Calculated properties

TaRhCuGa (F-43m), neutral Ga-site vacancy, 32-atom cell / HSE06 hybrid DFT / theoretical largest gap near E_F 0.470 eV / theoretical E_LUMO − E_HOMO 0.000 eV
Y2IrNi3Ga4 (C222), Pt at the Ni position (4-fold site), 1 in 9 / DFT (PBEsol) / unit cell dimension a 5.717 Å / b lattice parameter 5.733 Å / unit cell dimension c 9.904 Å / mean dopant–neighbour distance over the 4 closest atoms 2.530 Å / volume change per atom 0.998 %
InGa5P3As3 (Pmm2), neutral As-on-Ga antisite (next to 4 As), 24-atom cell / sX-LDA / theoretical E_LUMO − E_HOMO 0.165 eV
BaSrNiF6 (P3m1) / r2SCAN meta-GGA / magnetic moment per atom 0.2 μB per atom
Fe3Al (P63/mmc), (10-11) surface, 9.0 Å film / HSE06 hybrid DFT (remark: doubtful: it includes the strain energy of another functional's geometry) / specific surface energy 1.9 J/m^2
SnPtS2Se2 (Cm), 2D slab, 4 layers / HSE06+D3 (remark: doubtful) / EA 4.4 eV
LaAgGeTe3 (P21/m), neutral Ge antisite on the Te site (next to 1 Ag, 2 Ge and 3 La), 24-atom cell / HSE06 hybrid DFT / theoretical largest gap near E_F 0.625 eV / theoretical E_LUMO − E_HOMO 0.197 eV
B8 aluminum arsenide, vanadium at the Al position, 1 in 36 / PBEsol+DMFT / maximum PM-phase persistent d-shell moment 2.260 μ_B / instantaneous d-shell moment (maximum over sites) 2.646 μ_B
shcherbinaite (vanadium pentoxide), Ga at the vanadium position, 1 in 8 / r2SCAN meta-GGA / net spin magnetization integrated over the cell 2.001 μ_B / maximum local spin moment 1.329 μ_B
Rh2CuAl (P4/mmm), neutral Al antisite on the Rh site, 32-atom cell, from the pure elements / BEEF-vdW (remark: doubtful: it includes the strain energy of another functional's geometry) / defect formation energy -0.3 eV
(100) Zr4PtGa surface (I422), 10.0 Å film / HSE06 hybrid DFT (remark: doubtful: it includes the strain energy of another functional's geometry) / specific surface energy 2.0 J/m^2
Sc2ZrO (Cmmm) / DFT (PBEsol) / formation energy per atom -1.5 eV atom⁻¹
Ta8Ag (I4/mmm), (110) surface, 13.6 Å film / EAM (force field) / specific surface energy 2.2 J/m^2
TiTa2Sb (P42/mmc) / HSE06 hybrid DFT / electronic density of states near the Fermi level (within about 0.4 eV) 0.741 states/eV per atom
(11-20) Cs2NaFeH6 surface (P-3m1), 9.2 Å film / DFT (PBEsol) / ionization energy 2.4 eV
(100) YZrBi surface (P4/nmm), 10.8 Å film / DFT (PBEsol) / specific surface energy 1.4 J/m^2